First-principles data

When the reaction IrCl(CO)2* → Ir(CO)2* + Cl* on Al/Ir-terminated IrAl(110) is calculated with harmonic transition-state theory on rev-vdW-DF2 (remark: this method missed its lab check on barriers), the log10 kf(200 °C) in s⁻¹ is 8.7, the log10 kf(300 °C) in s⁻¹ is 9.3, the log10 kf(400 °C) in s⁻¹ is 9.7 and the log10 of the reverse rate constant in s⁻¹ at 300 °C, per site at unit coverages is 5.2.
When Si(CH₃)(OC(CH₃)(CHC(CH₃)(O)))* → SiOC(CH₃)(CHC(CH₃)(O))* + CH₃* on Ir(111) is calculated with harmonic transition-state theory on r2SCAN+rVV10//rev-vdW-DF2 (remark: the same calculation in rev-vdW-DF2 missed its lab check on barriers), the log10 kf(200 °C) in s⁻¹ is 0.9, the log10 kf(300 °C) in s⁻¹ is 3.0, the log10 kf(400 °C) in s⁻¹ is 4.4 and the log10 of the reverse rate constant in s⁻¹ at 300 °C, per site at unit coverages is 8.4.
When the surface reaction CH₂CHCHCH₂O_ads → CH₂CHCHCHO_ads + H_ads on single-crystal Rh(111) is calculated with harmonic transition-state theory on RPBE//rev-vdW-DF2, the log10 kf(200 °C) in s⁻¹ is 11.8, the log10 kf(300 °C) in s⁻¹ is 12.1, the log10 kf(400 °C) in s⁻¹ is 12.3 and the log10 of the reverse rate constant in s⁻¹ at 300 °C, per site at unit coverages is 5.9.
We ran harmonic transition-state theory on rev-vdW-DF2 on the surface reaction NH₂NH_ads → NH₂N_ads + H_ads on single-crystal Mo(321) (remark: this method missed its lab check on barriers) and found that its log10 kf(200 °C) in s⁻¹ is 6.1, its log10 kf(300 °C) in s⁻¹ is 7.4, its log10 kf(400 °C) in s⁻¹ is 8.3 and its log10 of the reverse rate constant in s⁻¹ at 300 °C, per site at unit coverages is 0.3.
When the reaction Ru(tmm)(CO)3* → Ru(CO)3* + tmm* on Ru(0001) precovered with 7.5 H per nm² (1.59 nm² cell, tmm: trimethylenemethane) is calculated with harmonic transition-state theory on r2SCAN+rVV10//rev-vdW-DF2 (remark: the same calculation in rev-vdW-DF2 missed its lab check on clean surfaces' barriers; an adsorbed state may be short-lived; DFT didn't follow the whole path; may be too fast, as any rise to the separated fragments isn't counted), the log10 kf(200 °C) in s⁻¹ is 8.2, the log10 kf(300 °C) in s⁻¹ is 8.9 and the log10 kf(400 °C) in s⁻¹ is 9.5.
When the dissociation step Mo(OH)Cl₄(a) → MoCl₄(a) + OH(a) on the Si-terminated (101̄1) slab of hexagonal MoSi₂ is calculated with harmonic transition-state theory on r2SCAN+rVV10//rev-vdW-DF2 (remark: the same calculation in rev-vdW-DF2 missed its lab check on barriers; the surface itself rearranges), the log10 kf(200 °C) in s⁻¹ is 5.9, the log10 kf(300 °C) in s⁻¹ is 7.3, the log10 kf(400 °C) in s⁻¹ is 8.3 and the log10 of the reverse rate constant in s⁻¹ at 300 °C, per site at unit coverages is 6.6.
When splitting of chemisorbed Ni(CH₂CHCH) into a nickel adatom and adsorbed CH₂CHCH on NiSi(111) with a mixed nickel/silicon termination is calculated with harmonic transition-state theory on RPBE//rev-vdW-DF2 (remark: the saddle has no imaginary mode on a rigid slab), the log10 kf(200 °C) in s⁻¹ is 4.9, the log10 kf(300 °C) in s⁻¹ is 6.2, the log10 kf(400 °C) in s⁻¹ is 7.2 and the log10 of the reverse rate constant in s⁻¹ at 300 °C, per site at unit coverages is 5.3.
When decomposition of adsorbed CHNH₂ to adsorbed NH₂ and adsorbed CH on Co/Si-terminated CoSi₂(110) is calculated with harmonic transition-state theory on rev-vdW-DF2 (remark: this method missed its lab check on barriers), the log10 kf(200 °C) in s⁻¹ is 1.3, the log10 kf(300 °C) in s⁻¹ is 3.4, the log10 kf(400 °C) in s⁻¹ is 4.9 and the log10 of the reverse rate constant in s⁻¹ at 300 °C, per site at unit coverages is -3.9.
We ran harmonic transition-state theory on optB88-vdW//rev-vdW-DF2 on the reaction SiH3Br* → SiH3* + Br* on Si-terminated NbSi2(10-12) (remark: the same calculation in rev-vdW-DF2 missed its lab check on barriers; it probably has a faster way to split) and found that its log10 kf(200 °C) in s⁻¹ is 11.1, its log10 kf(300 °C) in s⁻¹ is 11.3, its log10 kf(400 °C) in s⁻¹ is 11.5, its log10 of the reverse rate constant in s⁻¹ at 300 °C, per site at unit coverages is 4.1 and its log10 of the fraction of gas-phase collisions with the surface that lead to reaction at 300 °C is 0.0.
When the bimolecular surface step from Al(CH₃CH(CH₂)CH₃)3* + TiBr₄* to Al(CH₃CH(CH₂)CH₃)3Br* + TiBr₃* on Al₃Ti(110) terminated by Al atoms is calculated with harmonic transition-state theory on r2SCAN+rVV10//rev-vdW-DF2 (remark: the same calculation in rev-vdW-DF2 missed its lab check on barriers; may include the slab's own magnetism; the program warned about an electronic state), the log10 of the forward rate constant in s⁻¹ at 200 °C, per site at unit coverages is 7.0, the log10 of the forward rate constant in s⁻¹ at 300 °C, per site at unit coverages is 8.2, the log10 of the forward rate constant in s⁻¹ at 400 °C, per site at unit coverages is 9.0 and the log10 of the reverse rate constant in s⁻¹ at 300 °C, per site at unit coverages is 8.5.
When the reaction SiH4* + Cl* → SiH3* + HCl* on Si-terminated C54-TiSi2(111) precovered with 10.3 Cl per nm² (cell cross-section 1.36 nm^2) is calculated with harmonic transition-state theory on rev-vdW-DF2 (remark: this method missed its lab check on clean surfaces' barriers; the surface itself rearranges; the layer rearranges into a lower form than its reference; the layer has a lower arrangement that the search missed; the layer rearranges into a higher form than its reference, and a lower one may exist; may include a further rebuilding of the surface; a lower path may have been missed; only an estimate, as no saddle converged), the log10 of the forward rate constant in s⁻¹ at 200 °C, per site at unit coverages is -13.3, the log10 of the forward rate constant in s⁻¹ at 300 °C, per site at unit coverages is -9.2 and the log10 of the forward rate constant in s⁻¹ at 400 °C, per site at unit coverages is -6.3.
We ran harmonic transition-state theory on r2SCAN+rVV10//rev-vdW-DF2 on the reaction BHN(C(CH3)(NCH3))(CH3)* → Me-amd* + BH* on Cu(111) (Me-amd: N,N'-dimethylacetamidinate) (remark: the same calculation in rev-vdW-DF2 missed its lab check on barriers) and found that its log10 kf(200 °C) in s⁻¹ is 1.8, its log10 kf(300 °C) in s⁻¹ is 3.8, its log10 kf(400 °C) in s⁻¹ is 5.2 and its log10 of the reverse rate constant in s⁻¹ at 300 °C, per site at unit coverages is 9.8.